First-principles data

| Formula | Space group | Case | Functional | Remark | Result |
|---|---|---|---|---|---|
| HfTiVN3 (11-20) | P3m1, No. 156 | 7.7 Å thick | PBE | doubtful | average DOS within approximately ±0.2 eV of the Fermi level 0.630 states/eV per atom |
| TiWC | P3m1 | - | PBEsol | - | average DOS within approximately ±0.2 eV of the Fermi level 0.345 states/eV per atom; Fermi velocity averaged over the Fermi surface 2.193 10⁵ m/s |
| LuAuSn | - | (110)-oriented slab, film thickness ~7 Å | PBE | - | average DOS within approximately ±0.2 eV of the Fermi level 0.951 states/eV per atom |
| TiSi2 | - | (010)-oriented slab, about 8 Å thick, with germanium in place of the outermost silicon | AM05 | - | average DOS within approximately ±0.2 eV of the Fermi level 0.557 states/eV per atom |
| PdTeSe (11-20) | P3m1, No. 156 | 7.8 Å thick | rev-vdW-DF2 | - | average DOS within approximately ±0.2 eV of the Fermi level 0.596 states/eV per atom |
| body-centered cubic W (111) | - | 6.4 Å thick | optB86b-vdW | - | average DOS within approximately ±0.2 eV of the Fermi level 0.943 states/eV per atom |
| AuCuIn (001) | Cmcm, No. 63 | 6.8 Å thick | PBE | - | average DOS within approximately ±0.2 eV of the Fermi level 0.461 states/eV per atom |
| SnSi2CGe2 (010) | Imm2, No. 44 | 7.7 Å thick | PBE | - | average DOS within approximately ±0.2 eV of the Fermi level 0.403 states/eV per atom |
| Cs2ZrPAs (010) | Immm, No. 71 | 8.0 Å thick | PBE | - | average DOS within approximately ±0.2 eV of the Fermi level 1.048 states/eV per atom |
| TiNbSi4 (010) | Amm2, No. 38 | 3.5 Å thick | PBE | - | average DOS within approximately ±0.2 eV of the Fermi level 0.953 states/eV per atom |
| Ca2CuO3 | Immm, No. 71 | - | r2SCAN+D3(BJ) | - | average DOS within approximately ±0.2 eV of the Fermi level 0.113 states/eV per atom |
| rutile-type CrO2 | - | - | r2SCAN | - | average DOS within approximately ±0.2 eV of the Fermi level 0.167 states/eV per atom; electron spin polarization in an energy window around EF 100 %; highest spin moment of any atom 2.242 Bohr magnetons |
| orthorhombic AgF2 | - | 2D sheet, number of layers: 2 | PBE+D3(BJ) | - | average DOS within approximately ±0.2 eV of the Fermi level 0.542 states/eV per atom |
| Zr2Si | I4/mcm | (101) surface, 4.1 Å film | PBEsol | - | average DOS within approximately ±0.2 eV of the Fermi level 1.060 states/eV per atom |
| TiSi | - | (100) film, about 11 Å thick, with Zr for the outermost Ti | LDA (VWN) | doubtful | average DOS within approximately ±0.2 eV of the Fermi level 0.601 states/eV per atom |
| TiNbN2 | P-6m2, No. 187 | - | PBEsol | - | average DOS within approximately ±0.2 eV of the Fermi level 0.607 states/eV per atom; Fermi velocity averaged over the Fermi surface 2.456 10⁵ m/s; polycrystalline shear modulus in the Voigt-Reuss-Hill approximation 188.3 GPa; isotropic Young's modulus in the Voigt–Reuss–Hill (VRH) scheme 468.1 GPa; C11 557.5 GPa; C12 187.2 GPa |